compound & symmetry & method & result \\
\hline
CaNi2As2 & P4/nmm & r²SCAN & 400–700 nm absorption cross section per volume of a sphere in water in the small-particle limit 26 μm²/μm³; 700–1350 nm absorption cross section per volume of a sphere in water in the small-particle limit 6.6 μm²/μm³ \\
Yb2CuGe4O12 & #2 & r²SCAN+U & magnetization M 0.0 μB/atom \\